Simulation summary

monoclinic HfO2 [P21/c], Sn on Hf's site, charge -2 / r2SCAN / minimum tin–oxygen separation r_min 2.13 angstrom / radial force constant of the shortest Sn–O pair 5.3 eV/Å² / distance between Sn and its 2nd closest neighboring O atom 2.16 angstrom / Sn–O stretching force constant for the 2nd nearest O atom 4.0 eV/Å² / 3rd shortest Sn–O interatomic distance 2.27 angstrom / Sn–O stretching force constant for the 3rd nearest O atom 1.7 eV/Å²
alpha-Al2O3 [R-3c], Sn on Al's site, charge +1 / HSE06 / tin–oxygen distance for the 3 closest oxygen neighbors 1.96 angstrom / longitudinal force constant Φ_L(Sn–O) for the 3 O atoms nearest to Sn 15.9 eV/Å² / 4th to 6th shortest Sn–O interatomic distance 2.07 angstrom / bond-stretching force constant k between Sn and its 4th through 6th closest O atoms 7.7 eV/Å²
ZnInGaO4 [R3m, no. 160], Sn dopant on a Zn site (SnZn), ordered model, charge +2 / r2SCAN / tin–oxygen distance for the 3 closest oxygen neighbors 1.99 angstrom / longitudinal force constant Φ_L(Sn–O) for the 3 O atoms nearest to Sn 14.7 eV/Å² / d(Sn–O) for the 4th nearest O atom 1.99 angstrom / Sn–O stretching force constant for the 4th nearest O atom 13.4 eV/Å² / d(Sn–O) for the 5th nearest O atom 2.27 angstrom / Sn–O stretching force constant for the 5th nearest O atom 1.1 eV/Å²
MgO, Sn dopant on a Mg site (SnMg), charge +2 / HSE06 / tin–oxygen distance for the 6 closest oxygen neighbors 2.06 angstrom / longitudinal force constant Φ_L(Sn–O) for the 6 O atoms nearest to Sn 8.5 eV/Å²